Calculated properties

With DFT-LDA, we obtain for KNbO3 crystallized in a perovskite lattice ((111) film at 0% biaxial strain, space group R3m, pseudocubic axes a ≤ b ≤ c, single domain at 0 K and fixed strain) (remark: the same calculation in r2SCAN+rVV10 missed its lab check; functionals give different space groups; seems to include a switch that may be irreversible; the cell is polar, so this may be a frozen ferroelectric's response; r2SCAN+rVV10 missed a lab check of how strain shifts anatase's soft mode) an induced polarization along the film normal at E = 1 MV/cm (softer bias polarity) of 25.57 μC cm⁻² and a dielectric energy storage density under 1 MV/cm perpendicular to the film for the softer field sign of 2.17 J/cm³.